Computed values

Within r²SCAN+D3, amorphous Sb24Si12S64 (remark: a learned potential made the glass) is found to have a formation energy E_f of -0.372 eV atom⁻¹.